DFT results

When CuLa₂CsSe₄ in Cmcm (at 300 K) is calculated with r²SCAN+rVV10, the cubic forces at classical thermal displacements percent of harmonic is 22, the four phonon percent of heat carrying phonons scattering is 11 and the tunnelling percent of conductivity is 8.

We ran r²SCAN+rVV10 on C4H5LiO6 in P21 and found that its highest phonon frequency is 3463 cm-1, its highest longitudinal phonon frequency at gamma is 3463 cm-1, its mean phonon frequency is 989 cm-1, its Debye temperature of the mean phonon frequency is 1898 K, its widest phonon gap is 1070 cm-1 and its zero point energy is 184.0 meV/atom.

When manganic fluoride (MnF₃) in Pbam is calculated with r²SCAN+U (remark: has imaginary modes; may be too low, without LO-TO splitting), the highest phonon frequency is 631 cm-1.

When TiFe₂Ca₃O₈ in P2₁ is calculated with r²SCAN+U and HSE06, the electronic permittivity is 4.46, the ionic permittivity is 20.6, the refractive index is 2.11, the birefringence is 0.034, the reflectance below the gap is 0.128 and the electronic polarisability is 21.5 Å³ per formula unit.

When BaSm2PtO5 in P4/mbm is calculated with DFT-r2SCAN, the rms displacement along one axis at 298 K (Ba) is 0.090 Å, the rms displacement along one axis at 298 K (Sm) is 0.065 Å, the rms displacement along one axis at 298 K (Pt) is 0.058 Å and the rms displacement along one axis at 298 K (O) is 0.091 Å.

When Cr3B7O13Br in F-43c is calculated with r²SCAN+U and HSE06, the strongest infrared line is 965 cm-1, the strongest infrared line's intensity is 10367 km/mol, the total infrared intensity is 21605 km/mol and the highest polar longitudinal frequency is 1250 cm-1.

When La₂CaSe₄ in P2/m (at 600 K) is calculated with r²SCAN+rVV10, the median speed (heat carriers along the worst direction) is 1.2 km/s and the median lifetime (heat carriers along the worst direction) is 6.8 ps.

When Bi2Cu2O2SeS in P4mm is calculated with r²SCAN + SOC (remark: The undoped crystal's own electrons and holes change the coefficient by 10 μV/K or more up to 10¹⁸ per cm³ at 300 K, up to 10¹⁹ at 600 K and up to 10²⁰ at 900 K, and the second set's often at heavier doping and lower temperature too. Those values, of which some even have their sign reversed, hang on the gap, and on giving electrons and holes the same relaxation time. r2SCAN usually makes a gap too narrow. HSE06 gives these bands a gap of 0.82 eV), the undoped Seebeck coefficient with scattering by density of states (300 K) is -503 μV/K, the undoped Seebeck coefficient with scattering by density of states (600 K) is -238 μV/K and the undoped Seebeck coefficient with scattering by density of states (900 K) is -166 μV/K.

When spinel Rh₂MnO₄ (at 300 K) is calculated with r²SCAN+U, the frequency below which heat is carried (50%) is 81 cm-1 and the frequency below which heat is carried (90%) is 205 cm-1.

We ran r²SCAN+U+rVV10 on KFeH4P4O14 in P-1 and found that its magnetic moment is 0.00 μB/atom.

We ran DFT-r2SCAN on Re₂MgSr₄O₁₂ in R3̄m (remark: has imaginary modes; without LO-TO splitting) and found that its highest zone-center phonon is 870 cm-1.

When 21H-SiC in P3m1 (at 300 K) is calculated with DFT-r2SCAN, the frequency below which heat is carried in 100 nm grains (50%) is 298 cm-1 and the frequency below which heat is carried in 100 nm grains (90%) is 458 cm-1.

We ran DFT-r2SCAN on Mg₄P₆N₁₂Se in I4̄3m and found that its rms displacement along one axis at 0 K (Mg) is 0.052 Å, its rms displacement along one axis at 0 K (P) is 0.037 Å, its rms displacement along one axis at 0 K (N) is 0.051 Å and its rms displacement along one axis at 0 K (Se) is 0.042 Å.

When C₂H₆O₂ in P2₁2₁2₁ is calculated with r²SCAN+rVV10, the highest phonon frequency is 3360 cm-1, the highest longitudinal phonon frequency at gamma is 3360 cm-1, the mean phonon frequency is 1285 cm-1, the Debye temperature of the mean phonon frequency is 2465 K, the widest phonon gap is 1462 cm-1 and the zero point energy is 239.0 meV/atom.

When electron carriers in cobalt diphosphide (CoP₂) in P2₁/c is calculated with r²SCAN + SOC (remark: The undoped crystal's own electrons and holes change the coefficient by 10 μV/K or more up to 10¹⁹ per cm³ at 600 K and up to 10²⁰ at 900 K, and the second set's often at heavier doping and lower temperature too. Those values, of which some even have their sign reversed, hang on the gap, and on giving electrons and holes the same relaxation time. r2SCAN usually makes a gap too narrow. HSE06 gives these bands a gap of 0.77 eV), the Seebeck coefficient at 900 K (doping 1e+18 per cm³) is 31 μV/K, the Seebeck coefficient at 900 K (doping 1e+19 per cm³) is -98 μV/K, the Seebeck coefficient at 900 K (doping 1e+20 per cm³) is -383 μV/K and the Seebeck coefficient at 900 K (doping 1e+21 per cm³) is -217 μV/K.

We ran DFT-r2SCAN on ZrZnCu₂S₄ in I4̄2m (remark: signs depend on the cell's orientation) and found that its piezoelectric strain coefficient (d14) is 6.1 pC/N and its piezoelectric strain coefficient (d36) is 5.0 pC/N.

When hole transport in Ga₂ZnTe₂S₂ in P1 is calculated with HSE06 + SOC, the highest power factor over relaxation time (300 K) is 8.9 ×10¹⁰ W/(m K² s), the highest power factor over relaxation time (600 K) is 23 ×10¹⁰ W/(m K² s) and the highest power factor over relaxation time (900 K) is 37 ×10¹⁰ W/(m K² s).

When hole transport in CuMgP in Pnma is calculated with r²SCAN + SOC (remark: The undoped crystal's own electrons and holes change the coefficient by 10 μV/K or more up to 10¹⁸ per cm³ at 300 K, up to 10¹⁹ at 600 K and up to 10²⁰ at 900 K, and the second set's often at heavier doping and lower temperature too. Those values, of which some even have their sign reversed, hang on the gap, and on giving electrons and holes the same relaxation time. r2SCAN usually makes a gap too narrow. HSE06 gives these bands a gap of 0.50 eV), the highest power factor over relaxation time (300 K) is 8.5 ×10¹⁰ W/(m K² s), the highest power factor over relaxation time (600 K) is 22 ×10¹⁰ W/(m K² s) and the highest power factor over relaxation time (900 K) is 39 ×10¹⁰ W/(m K² s).

When BaMn₂O₉P₂ in C2 is calculated with r²SCAN+U (remark: without LO-TO splitting), the highest zone-center phonon is 1133 cm-1.

We ran r²SCAN+U on AlNiZnO₄ in C2/c (at 300 K) and found that its frequency below which heat is carried in 100 nm grains (50%) is 115 cm-1 and its frequency below which heat is carried in 100 nm grains (90%) is 304 cm-1.

We ran DFT-HSE06 on AgErGe in P6̄2m and found that its undoped conductivity over relaxation time (300 K) is 37 ×10¹⁸ per Ω m s, its undoped conductivity over relaxation time (600 K) is 40 ×10¹⁸ per Ω m s and its undoped conductivity over relaxation time (900 K) is 44 ×10¹⁸ per Ω m s.

When VTaO₄ in Cmmm is calculated with r²SCAN+U (remark: without LO-TO splitting), the highest zone-center phonon is 818 cm-1.

When barium aluminum borate difluoride (BaAl(BO₃)F₂) in P6̄2c is calculated with DFT-r2SCAN (remark: without LO-TO splitting), the highest zone-center phonon is 1289 cm-1.

When hole transport in GeAsS in Pnna is calculated with HSE06 + SOC, the Seebeck coefficient at 600 K (doping 1e+18 per cm³) is 717 μV/K, the Seebeck coefficient at 600 K (doping 1e+19 per cm³) is 520 μV/K, the Seebeck coefficient at 600 K (doping 1e+20 per cm³) is 326 μV/K and the Seebeck coefficient at 600 K (doping 1e+21 per cm³) is 148 μV/K.